{"compound": "BeS (beryllium sulfide)", "space_group": "P3̄m1", "system": "-1% isotropic strain within the (0001) plane", "method": "SevenNet-0+D3(BJ) (machine-learned potential)", "E_strain [meV atom⁻¹]": 2.042, "half-trace of the in-plane stress tensor (compression negative) [GPa]": -2.076}
{"compound": "Cd4Zn2STe5", "space_group": "P3m1", "method": "GGA-PBEsol", "remark": "without LO-TO splitting", "maximum zone-center phonon frequency (no LO-TO splitting) [cm-1]": 274}